Calculated properties

Pt (Fm-3m)
functional: B3LYP
spin contribution to the Pt magnetic moment: 0.56 Bohr magnetons